Computed values

| Crystal | System | Functional | Remark | C_Q(¹⁷O) [MHz] |
|---|---|---|---|---|
| am-InGaZnO$_{4}$ | O atom (bonded to 2 In and 1 Ga; 3.36 Å from the defect) at interstitial H (charge -1; as a hydroxyl; nearest metals Zn at 2.4 Å, In at 2.6 Å, In at 2.6 Å, Zn at 2.8 Å and In at 3.2 Å) | LAK on r²SCAN geometries | such values missed their lab check; a learned potential made the glass; it may ionize in a larger cell; metals trap two of the electrons, and in HSE06 such forms are almost never as stable as charge +1; includes a lasting rearrangement of the glass | 3.86 |